Simulation summary

Compound & Space group & System & Theory & Substitution energy [eV] \\
\hline
trigonal TaWSSe$_3$ & P3m1, trigonal & scandium on the tungsten site (Sc$_\text{W}$) (next to 6 Se), 1 in 6 & rVV10 & -0.98 \\